* 3C-SiC (F-43m), Al on Si's site next to Al on Si's site, 3C polytype, charge -1, spin 1/2, about C2v symmetry, nucleus: Si with 4 C at 1.85 to 1.89 Å, 3.57 Å from the atom with the most spin, mean of 4 alike: r2SCAN on HSE06 geometries atomic spin population (Voronoi partitioning) -0.002 electrons
* monoclinic HfO2 (P21/c), N on O's site next to Sn on Hf's site, charge 0, spin 1/2, on the O site with 3 Hf at a mean 2.08 Å, about C1 symmetry, nucleus: Sn with 5 O at 2.03 to 2.15 Å and 1 N at 2.06 Å, part of the defect, 2.06 Å from the atom with the most spin: r2SCAN on HSE06 geometries (remark: this charge is never the stable one) atomic spin population (Voronoi partitioning) -0.004 electrons
* HfZrO4 (Pc), N on O's site next to N on O's site, polar orthorhombic phase, Hf and Zr in alternate (001) planes, charge -1, spin 1/2, on the O site with 2 Hf and 1 Zr at a mean 2.11 Å and the O site with 2 Hf and 2 Zr at a mean 2.19 Å, about C1 symmetry, nucleus: Hf with 1 N at 2.10 Å and 6 O at 2.11 to 2.25 Å, 2.1 Å from the atom with the most spin: hybrid DFT (HSE06) (remark: this charge is never the stable one) atomic spin population (Voronoi partitioning) 0.000 electrons, atomic s spin population ρ_s (PAW sphere) -0.001 electrons, integrated d spin density inside the atomic PAW sphere -0.003 electrons
* Si, defect pair of a substitutional Zn atom and a Co interstitial, charge -1, spin 1, about C3v symmetry, nucleus: Si with 4 Si at 2.34 to 2.39 Å and 1 Co at 2.48 Å, 2.48 Å from the atom with the most spin, mean of 3 alike: r2SCAN on HSE06 geometries atomic spin population (Voronoi partitioning) 0.017 electrons
* rutile SnO2 (P42/mnm), Al on Sn's site next to In on Sn's site, charge -1, spin 1/2, about Cs symmetry, nucleus: Sn with 6 O at 2.06 to 2.10 Å, 3.56 Å from the atom with the most spin: PBEsol on HSE06 geometries atomic spin population (Voronoi partitioning) -0.001 electrons